r²SCAN+rVV10 predicts that ZrBr4 (P2/c) has a nearest neighbours (Zr–Br) of 2.48 Å. r²SCAN predicts that La3Ag9Au2 (Immm) has a nearest neighbours (Ag–Ag) of 2.73 Å, a nearest neighbours (Ag–Au) of 2.83 Å and a nearest neighbours (La–Ag) of 3.15 Å. r²SCAN+rVV10 predicts that Rb2RuBrCl5 (I4mm) has a nearest neighbours (Ru–Cl) of 2.33 Å, a nearest neighbours (Ru–Br) of 2.49 Å and a nearest neighbours (Rb–Br) of 3.49 Å. r²SCAN+rVV10 gives C26H34N8NiO6S2 (P-1) a nearest neighbours (N–H) of 1.06 Å, a nearest neighbours (H–C) of 1.08 Å, a nearest neighbours (N–C) of 1.18 Å, a nearest neighbours (N–O) of 1.24 Å, a nearest neighbours (C–O) of 1.29 Å and a nearest neighbours (C–C) of 1.37 Å.